Simulation summary

crystal  space group  case  theory  work function φ [eV]
LiIrB  Fddd  (001) surface, ending in Ir over 2 B  DFT (r2SCAN)  4.2
Dy3Cu4Sn4  Immm  (011) surface, ending in DyCu over Sn  DFT (r2SCAN)  4.0
LaIrSi  P213  (100) surface, ending in Ir over La  DFT (r2SCAN)  3.4
Sc2Al (11-20) surface  P63/mmc  terminated by Sc2Al over Sc2Al  DFT (r2SCAN)  3.7
PdPtZn (001) surface  Pm  terminated by PdPt over Zn and Pd  DFT (r2SCAN)  5.4
Ce3Ga4Cl (101) surface  I4/mcm  terminated by half a layer of Cl over Ga  DFT (r2SCAN)  3.6
L21 Zr2TiAl (100) surface  -  terminated by 2 Zr over TiAl  DFT (r2SCAN)  3.8
SrPd2Al5 (011) surface  Immm  terminated by Al over Pd  DFT (r2SCAN)  4.2
Pt3Pb2Se2  Cmcm  (130) surface, ending in Se (out of Pt2Se) over Pt, Pb, 2 Pt (out of Pt2Se) and Se  DFT (r2SCAN)  4.6
MoMn2B4 (001) surface  Immm  terminated by Mn over B  DFT (r2SCAN)  3.5
Zr5N2 (20-1) surface  C2/c  terminated by 2 N over 2 Zr  DFT (r2SCAN)  4.3
Ta12NbO33 (110) surface  C2  terminated by half a layer of O over 2 O and Ta  DFT (r2SCAN)  7.1
Ti3NbN4 (210) surface  Pm-3m  terminated by TiN (out of TiNbN2) over Ti2N2  DFT (r2SCAN)  2.9
SrYPd4In2 (10-11) surface  P-6m2  terminated by In over Pd  DFT (r2SCAN)  3.7
B2 ScRh (111) surface  Pm-3m  terminated by Rh over Sc  DFT (r2SCAN)  4.1
C20H31N8O11V3Zn2 (010) surface  P1  terminated by half a layer of H over N  r2SCAN+rVV10  4.3
Y3Rh2AgIn3 (10-10) surface  P-62m  terminated by YAgIn over In  DFT (r2SCAN)  3.8
trirutile CuTa2O6 (001) surface  -  terminated by half a layer of CuO2 over TaO2  DFT (r2SCAN)  6.9
full-Heusler YPd2Bi (100) surface  -  terminated by 2 Pd over YBi  DFT (r2SCAN)  4.2
NbSe3  P21/m  (100) surface, ending in Se over Se, Nb, Se, Se and Se  r2SCAN+rVV10  5.5
C36 HfZn2  P63/mmc  (10-11) surface, ending in Hf over Hf and Zn  DFT (r2SCAN)  3.8
MgCu2-type YPt2 (111) surface  -  terminated by half a layer of Y over Pt  DFT (r2SCAN)  3.9
VZn3 (001) surface  P4/mmm  terminated by VZn over 2 Zn  DFT (r2SCAN)  3.9
La2IrIn8 (100) surface  P4/mmm  terminated by La2IrIn3 over 5 In  DFT (r2SCAN)  3.4